Computed values

1. Co2 Fe3 Y1 (30-31) (#191): r2SCAN work function 3.84 eV
2. Co2 Hf1 Ta1 (2 1 1) (#225): r2SCAN work function 3.74 eV
3. Co1 Cu1 Fe2 (1 0 0) (#123): r2SCAN work function 3.93 eV
4. B20 CoSi (2 1 0) (#198), nonmagnetic calculation: PBEsol work function 4.93 eV [experiment: CoSi (P213): work function = 4.87 eV (polycrystal)]